First-principles data

compound  space group  theory  result
trigonal BaZnBe2B2O6F2  P-3  r2SCAN shifted to the HSE06 gap  refractive index at long wavelengths 1.66; electronic permittivity 2.77; refractive index at 589 nm 1.68; birefringence at long wavelengths 0.038; birefringence at 589 nm 0.039; Abbe number 82
C20H28CuN10O8  P-1  hybrid DFT (HSE06)  sizes of the largest moments within atomic spheres (Cu) 0.73 μB
tetragonal Rh2MgGe2  I4/mmm  DFT (r2SCAN)  absorption of a small sphere in water (400 to 700 nm) 17 μm²/μm³; absorption of a small sphere in water (700 to 1350 nm) 6.4 μm²/μm³
tetragonal MnCs4SbCl12  P4/mmm  r2SCAN+U+rVV10  largest spin moment within a sphere 3.77 μB
cubic VLi6O5Cl  F-43m  DFT (r2SCAN)  volume 11.4 Å³/atom
monoclinic Cs3Sn2S2O8Cl3  C2/m  r2SCAN+SOC  valence spin splitting 0.00 meV; valence spin splitting coefficient α 0.00 eV Å; conduction spin splitting 0.00 meV; conduction spin splitting coefficient α 0.00 eV Å
orthorhombic AgCaO2  Pmma  DFT (r2SCAN)  electrons per atom (filled shells, Ag 4d) 9.5; band centre from the Fermi level (filled shells, Ag 4d) -4.03 eV; electrons per atom (filled shells, O 2p) 5.2; band centre from the Fermi level (filled shells, O 2p) -3.14 eV
monoclinic LaSrN2  C2/m  DFT (r2SCAN)  spin polarisation at Fermi level -99 %